Simulation summary

crystal, symmetry, case, theory, remark, result
monoclinic Al7BN8, #8, "nickel in an interstitial position, ordered phase of the alloy", DD-RSH-CAM, a lower state may be missing; this method missed its lab check on levels, free-to-bound emission linewidth at 300 K (hole capture in charge state 0) 0.66 eV
reaction Ru(cymene)(chd)* → Ru(cyclo[C(C(CH3)2)CHCHC(CH3)CHCH])(chd)* + H* on Ru(0001) precovered with 5.0 O per nm², -, "1.59 nm² cell, chd: 1,3-cyclohexadiene, cymene: p-cymene", rev-vdW-DF2, this method missed its lab check on clean surfaces' barriers, "activation energy from the adsorbed reactant 0.49 eV; ETS(covered) − ETS(clean), both relative to the gas phase 0.59 eV"
periclase (MgO), -, "scandium-on-magnesium substitution, charge 0, spin 1/2, about D4h symmetry, nucleus: Sc with 6 O at 2.14 to 2.21 Å, part of the defect and with the most spin", HSE06, -, net unpaired spin inside the atomic Voronoi polyhedron 0.752 electrons; l = 0 projected spin population in the atom's PAW sphere 0.006 electrons; integrated p spin density inside the atomic PAW sphere 0.007 electrons; d-orbital spin population in the atom's PAW sphere 0.753 electrons
AlH(Me-amd) adsorbed on Al-terminated NiAl(100), -, "Me-amd: N,N'-dimethylacetamidinate", r²SCAN+rVV10//rev-vdW-DF2, the same calculation in rev-vdW-DF2 missed its lab check, "ΔE_form (ref. Al(s), CH4(g), NH3(g), H2(g)) 1.51 eV"